Simulation summary

compound & symmetry & case & method & remark & substitution energy [eV] \\
\hline
Nb₂W₂SeTe₇ & P3m1 & Bi(Te) defect (site 6 of 7), substitution level 1/21 & rMS-RPBEl & doubtful: it includes the strain energy of another functional's geometry & 1.3 \\